DFT results

CoPtSi2 (Pm, No. 6) (6 GPa) was studied in PBEsol, where its N(E) within ~0.4 eV of EF equals 0.245 states/eV per atom. Within LDA, Fe3Co2Mn (P-3m1, No. 164) (+2% biaxial strain in (10-10), no Poisson relaxation) is found to have a calculated energy gap of 0.00 eV. Within PBE, MgCu3S4 (P4mm, No. 99) (8 GPa) is found to have a N(E) within ~0.2 eV of EF of 0.328 states/eV per atom. Within PBE, HfW2N3 (P-3m1, No. 164) (4 GPa) is found to have a cell parameter a of 3.068 angstrom, a cell parameter along the c axis of 7.803 angstrom, a D_calc of 15.36 g/cm³, a nearest-neighbor distance averaged over all atoms of 2.175 angstrom, a minimum first-shell distance around W of 2.152 angstrom and a longest W bond length in the first coordination shell of 2.249 angstrom.